{"formula": "V_O with 2 added F near the a-Al2O3/a-SiO2 interface", "case": "1.7 angstroms inside the SiO2 (amorphous) from interface 1", "xc": "TASK", "remark": "one site in one model; one charge is only metastable; includes a wider rearrangement of the stack; involves a charge at which the stack's own anions bond to each other; its depth differs with its charge; the same calculation in HSE06 missed its lab check", "(+2/+1) charge transition level above the a-Al2O3 VBM [eV]": -0.67}